Computed values

| crystal | case | functional | remark | average distance between the defect C atom and 2 neighboring C atoms [Å] |
|---|---|---|---|---|
| diamond (carbon) | substitutional tin dopant next to interstitial carbon, charge -1, Cs symmetry | HSE06 at r2SCAN's lattice | the defect has a further local mode, which wasn't calculated | 1.350 |